We ran HSE06+D3 on AgSi2As3 (Imm2) and found that its calculated bandgap energy is 0.15 eV.